DFT results

When Al substituting for W at the coincidence interface of tetragonal WSi2(110) with Ti-terminated TiN(111) (one solute atom per 0.71 nm², matched at 4:9 surface cells, rotated by 0.2°, TiN strained by 1.2% and 0.4%) is calculated with r2SCAN (remark: not checked against measurements; an idealized interface, with no sites tried inside the TiN; the conductor would break within itself first), the EFS^seg, bulk WSi2 substitutional site to WSi2 fracture surface (negative if bound) is -3.37 eV.